The (11-20) facet of Sc3GeS2 [P-3m1] (3.7 Å film) was studied in r²SCAN+SOC, where its average DOS within approximately ±0.2 eV of the Fermi level equals 0.516 states/eV per atom.
Within r²SCAN, Pt5Cu4 [I4/mmm] is found to have an average DOS within approximately ±0.2 eV of the Fermi level of 0.843 states/eV per atom.
CoPdNi4 [P3m1] was studied in r²SCAN, where its average DOS within approximately ±0.2 eV of the Fermi level equals 1.143 states/eV per atom, its spin polarisation in the vicinity of the Fermi level equals -73.78 % and its largest local magnetic moment (spin contribution) equals 1.944 Bohr magnetons.
Within HISS, a film, in (001) orientation, of YFe4Sn6 (about 9 Å thick (on the ordered crystal's own axes), with Ge for the outermost Sn) is found to have an average DOS within approximately ±0.2 eV of the Fermi level of 0.232 states/eV per atom, a spin polarisation in the vicinity of the Fermi level of 17.94 % and a largest local magnetic moment (spin contribution) of 2.974 Bohr magnetons.
The (1 1 0) facet of ScNi [Pm-3m] (13.3 Å film) was studied in PBEsol, where its average DOS within approximately ±0.2 eV of the Fermi level equals 0.726 states/eV per atom.
The (0 1 0) facet of Zr2TiIr2In3 [Amm2] (6.4 Å film) was studied in LDA, where its average DOS within approximately ±0.2 eV of the Fermi level equals 0.872 states/eV per atom.
Within r²SCAN, the (100) surface of Nb2Pd [Fmmm] (9.0 Å film) is found to have an average DOS within approximately ±0.2 eV of the Fermi level of 1.074 states/eV per atom.
Within r²SCAN, the (101) surface of Ti2TaNi2Al5 [P4/mbm] (3.6 Å film) is found to have an average DOS within approximately ±0.2 eV of the Fermi level of 0.664 states/eV per atom.
A film, in (100) orientation, of CaRuCuSi2 (about 8 Å thick, with La for the outermost Ca) was studied in r²SCAN (remark: doubtful), where its average DOS within approximately ±0.2 eV of the Fermi level equals 0.478 states/eV per atom.
Ti2Bi [I4/mmm] was studied in r²SCAN+SOC, where its average DOS within approximately ±0.2 eV of the Fermi level equals 1.055 states/eV per atom.
Within r²SCAN, the (0 1 0) facet of TiNiCu2 [P21/m] (3.8 Å film) is found to have an average DOS within approximately ±0.2 eV of the Fermi level of 0.633 states/eV per atom.
Within r²SCAN, the (10-10) surface of Mg2Rh [P-62m] (12.9 Å film) is found to have an average DOS within approximately ±0.2 eV of the Fermi level of 0.317 states/eV per atom.
A film, in (110) orientation, of RhPt4 (about 9 Å thick ({210} on the underlying cubic axes)) was studied in r²SCAN, where its average DOS within approximately ±0.2 eV of the Fermi level equals 1.568 states/eV per atom.
Within r²SCAN, a (001) film of Ti4CSb2 (about 14 Å thick (on the ordered crystal's own axes), with Hf for the outermost Ti) is found to have an average DOS within approximately ±0.2 eV of the Fermi level of 0.628 states/eV per atom.
NbWB [Cmcm] was studied in r²SCAN, where its average DOS within approximately ±0.2 eV of the Fermi level equals 0.303 states/eV per atom.
Within AM05, Hf4ZnAlN2 [P-6m2] is found to have an average DOS within approximately ±0.2 eV of the Fermi level of 0.300 states/eV per atom.